## 4H-SiC (P63mc), As on Si's site next to vanadium (V, which isn't a vacancy) on Si's site, on the hexagonal site of Si and the quasi-cubic site of Si, net spin 1 μB at charge +1 and 2 μB at charge 0
DD-r2SCAN results
ΔQ (+1/0): 0.65 amu^½ Å
largest shift in atomic position between the relaxed +1 and 0 charge states: 0.07 Å

## interstitial-type O defect near the interface of an orthorhombic HfO2(100) layer on non-crystalline SiO2, 0.5 Å inside amorphous SiO2 from interface 1, 1×Hf + 1×O bonding in charge state +1, 1×Hf + 1×Si in charge state -2
HSE06 results
remark: one site in one model; this method missed its lab check; includes rebonding
ΔQ (+1/-2): 11.7 amu^½ Å

## cubic ZnTe (F-43m, cubic), Sc_Zn defect, total spin moment of 0 μB in the +1 charge state and 1 μB in the 0 charge state
HISS results
ΔQ (+1/0): 2.37 amu^½ Å
largest shift in atomic position between the relaxed +1 and 0 charge states: 0.07 Å

## alpha-Al2O3 (R-3c), interstitial Cu, net spin 0 μB at charge +1 and 1 μB at charge 0
HSE06 results
remark: one charge is never the lowest (negative U)
ΔQ (+1/0): 3.30 amu^½ Å
largest shift in atomic position between the relaxed +1 and 0 charge states: 0.34 Å